At the rev-vdW-DF2 on r2SCAN+rVV10 geometries level, one Zn atom on free-standing pristine monolayer 1T-HfS2 (remark: not checked against measurements; may not be converged) shows a through-plane migration barrier across the sheet from the landing site of 3.42 eV.

According to HSE06+rVV10 on r2SCAN+rVV10 geometries, individual Hf atom on a free-standing graphene membrane with one C vacancy, its 3 undercoordinated neighbours replaced by N (remark: not checked against measurements; assumes that the spin changes freely; leaving the opening costs more) has a through-plane migration barrier across the sheet from the landing site of 2.13 eV.

At the rev-vdW-DF2 on r2SCAN+rVV10 geometries level, Rh adatom on a free-standing 1T-HfS₂ monolayer containing a single top-layer S vacancy (remark: not checked against measurements) shows an out-of-plane diffusion barrier across the sheet from the top side, from the landing site of 1.36 eV and an Eb(bottom→top) through the sheet, referenced to the landing site of 1.45 eV.

According to HSE06+rVV10 on r2SCAN+rVV10 geometries, single Li atom on freestanding 1H-MoS₂ monolayer with two adjacent S vacancies in the top S layer (remark: not checked against measurements) has an out-of-plane diffusion barrier across the sheet from the top side, from the landing site of 4.69 eV and an Eb(bottom→top) through the sheet, referenced to the landing site of 4.61 eV.

At the rev-vdW-DF2 level, Nb/1H-TaS₂ monolayer with one upper-face S monovacancy (one Nb atom, no substrate) (remark: not checked against measurements; from below, a trap on the path costs more to leave) shows an out-of-plane diffusion barrier across the sheet from the top side, from the landing site of 2.16 eV and an Eb(bottom→top) through the sheet, referenced to the landing site of 2.04 eV.

According to r2SCAN+rVV10, a lone Nb atom on free-standing graphene with a V3 trivacancy (remark: not checked against measurements; leaving the opening costs more) has a through-plane migration barrier across the sheet from the landing site of 0.00 eV.

According to rev-vdW-DF2 on r2SCAN+rVV10 geometries, one Ag atom on free-standing pristine monolayer 1T-HfS2 (remark: not checked against measurements; may not be converged) has a through-plane migration barrier across the sheet from the landing site of 3.07 eV.

At the RPBE on rev-vdW-DF2 geometries level, one Cs atom on free-standing pristine monolayer 1H-TaS2 (remark: not checked against measurements) shows a through-plane migration barrier across the sheet from the landing site of 12.94 eV.

At the r2SCAN+rVV10 level, Ir/1H-MoS₂ free-standing monolayer with one S2 double vacancy, both S atoms of a column removed (one Ir atom) (remark: not checked against measurements; leaving the opening costs more) shows a through-plane migration barrier across the sheet from the landing site of 1.80 eV.

According to HSE06+rVV10 on r2SCAN+rVV10 geometries, one Zn atom on free-standing graphene with a divacancy (remark: not checked against measurements; a trap on the path costs more to leave) has a through-plane migration barrier across the sheet from the landing site of 0.48 eV.

At the r2SCAN+rVV10 level, one Cs atom on free-standing monolayer 1H-MoS2 with two neighbouring empty S columns (remark: not checked against measurements) shows a through-plane migration barrier across the sheet from the landing site of 5.77 eV.

According to r2SCAN+rVV10, single Cu atom on freestanding pristine monolayer MoTe₂ in the 1H phase (remark: not checked against measurements; a trap on the path costs more to leave) has a through-plane migration barrier across the sheet from the landing site of 0.59 eV.

According to rev-vdW-DF2, Zr/1H-TaS₂ monolayer with one upper-face S monovacancy (one Zr atom, no substrate) (remark: not checked against measurements) has an out-of-plane diffusion barrier across the sheet from the top side, from the landing site of 2.31 eV and an Eb(bottom→top) through the sheet, referenced to the landing site of 2.16 eV.

According to HSE06+rVV10 on r2SCAN+rVV10 geometries, one Ir atom on free-standing monolayer 1H-MoSe2 with O in place of one Se of the upper face (remark: not checked against measurements; a trap on the path costs more to leave; from below, a trap on the path costs more to leave) has an out-of-plane diffusion barrier across the sheet from the top side, from the landing site of 0.42 eV and an Eb(bottom→top) through the sheet, referenced to the landing site of 0.81 eV.

According to HSE06+rVV10 on r2SCAN+rVV10 geometries, Sb adatom on a free-standing 1T-HfSe₂ monolayer containing a single top-layer Se vacancy (remark: not checked against measurements; may not be converged) has an out-of-plane diffusion barrier across the sheet from the top side, from the landing site of 4.04 eV and an Eb(bottom→top) through the sheet, referenced to the landing site of 1.04 eV.

At the RPBE on r2SCAN+rVV10 geometries level, single Na atom on freestanding 1H-WSe₂ monolayer with two adjacent Se vacancies in the top Se layer (remark: not checked against measurements) shows an out-of-plane diffusion barrier across the sheet from the top side, from the landing site of 6.03 eV and an Eb(bottom→top) through the sheet, referenced to the landing site of 5.48 eV.